| Crystal | Symmetry | Case | Functional | Remark | Result |
|---|---|---|---|---|---|
| NbSn2S4Se2 | C2/m | neutral S vacancy (next to 3 Sn), 27-atom cell | r2SCAN | - | average DOS within approximately ±0.4 eV of the Fermi level 0.254 states/eV per atom |
| CsO3Cl | R3m | substitutional selenium impurity at the chlorine site (SeCl), 1/7 substitution | r2SCAN | - | a-axis length 6.433 Å; lattice parameter c 8.201 Å; average bond length at the dopant site (3 nearest neighbors) 1.669 Å; atomic volume change ΔΩ/Ω_0 0.878 % |
| Mg2IrZn2(100) | C2/c | 9.1 Å slab | HSE06 | - | calculated E_gap 0.0 eV |
| CaZrNi2Sb2(11-20) | R3m | 8.7 Å slab | PBEsol | - | ionization potential (IP) 3.8 eV |
| barium hexafluorotitanate (BaTiF6) | R-3m | (11-20)-oriented surface, 3.7 Å slab | PBEsol | - | ionization potential (IP) 9.0 eV |
| wolframite-type magnesium molybdate | - | substitutional palladium impurity at the magnesium site (PdMg), 1/4 substitution | PBEsol+DMFT | - | largest long-lived d-shell local moment in the paramagnetic state 1.476 μB; largest equal-time local magnetic moment of any d shell 1.635 μB |
| ScCoGa3 | Pm-3m | - | r2SCAN | - | average DOS within approximately ±0.4 eV of the Fermi level 0.441 states/eV per atom |
| BaPbZr2O6 | Imm2 | - | PBEsol | - | E_form -3.0 eV atom⁻¹ |
| AgPd4Sn | F-43m | - | GAM | - | E_form -0.2 eV atom⁻¹ |
| MgYScAl | F-43m | - | PBEsol | - | elastic constant C44 68.07 GPa; Poisson's ratio (Hill) 0.236; polycrystalline P-wave velocity 5.776 km s⁻¹; transverse sound velocity v_t of the polycrystalline aggregate 3.394 km s⁻¹; Debye temperature Θ_D from the average sound velocity 398.6 K |
| zinc blende beryllium polonide | - | - | LAK | - | hole effective mass (harmonic mean over directions) 0.184 m_0 |
| Ga3PAsSb | P-4m2 | Sn substituting for As, 1 in 4 | HSE06 | doubtful | net spin magnetization integrated over the cell 0.250 μB; largest on-site spin moment 0.059 μB |